With r2SCAN on HSE06 geometries, we obtain for substitutional niobium on the gallium site in gallium(III) nitride (charge 0, spin 1, about C3v symmetry) a summed spin population Σρ(Ga) of 0.19 electrons, a summed spin population Σρ(N) of 0.34 electrons and a summed spin population Σρ(Nb) of 1.47 electrons.

With r2SCAN on HSE06 geometries, we obtain for a pair made of substitutional gallium on the magnesium site and a vacancy on the oxygen sublattice in magnesia (charge 0, spin 1/2, about C4v symmetry) a summed spin population Σρ(Ga) of 0.22 electrons, a summed spin population Σρ(Mg) of 0.44 electrons and a summed spin population Σρ(O) of 0.34 electrons.

Calculations on Ir on Ga's site in beta-Ga2O3 (C2/m) (charge +2, spin 1, on the Ga site with 6 O at a mean 2.00 Å, about Cs symmetry) with r2SCAN on HSE06 geometries yield a summed spin population Σρ(Ga) of 0.02 electrons, a summed spin population Σρ(Ir) of 1.11 electrons and a summed spin population Σρ(O) of 0.87 electrons.

Calculations on a pair made of substitutional gallium on the hafnium site and substitutional lanthanum on the hafnium site in ordered Hf$_{0.5}$Zr$_{0.5}$O$_{2}$ (Pc) (polar orthorhombic phase, Hf and Zr in alternate (001) planes, charge -1, spin 1/2, about C1 symmetry) with PBEsol on HSE06 geometries (remark: this charge is never the stable one) yield a summed spin population Σρ(Ga) of 0.00 electrons, a summed spin population Σρ(Hf) of -0.01 electrons, a summed spin population Σρ(La) of 0.02 electrons, a summed spin population Σρ(O) of 0.99 electrons and a summed spin population Σρ(Zr) of 0.00 electrons.

With PBEsol on HSE06 geometries, we obtain for a pair made of substitutional gallium on the silicon site and interstitial sodium in α-quartz silicon dioxide (charge +1, spin 1/2, about C1 symmetry) (remark: HSE06, which gave the structure, may spread the hole too far) a summed spin population Σρ(Ga) of -0.01 electrons, a summed spin population Σρ(Na) of 0.00 electrons, a summed spin population Σρ(O) of 1.02 electrons and a summed spin population Σρ(Si) of -0.01 electrons.

Calculations on substitutional titanium on the gallium site in gallium(III) phosphide (charge 0, spin 1/2, about D2 symmetry) with r2SCAN on HSE06 geometries yield a summed spin population Σρ(Ga) of 0.09 electrons, a summed spin population Σρ(P) of 0.03 electrons and a summed spin population Σρ(Ti) of 0.89 electrons.

Calculations on a pair made of substitutional gallium on the germanium site and substitutional silicon on the germanium site in rutile germania (charge +1, spin 1, about Cs symmetry) with PBEsol on HSE06 geometries (remark: not a gapped ground state in this method) yield a summed spin population Σρ(Ga) of -0.01 electrons, a summed spin population Σρ(Ge) of -0.05 electrons, a summed spin population Σρ(O) of 2.06 electrons and a summed spin population Σρ(Si) of -0.01 electrons.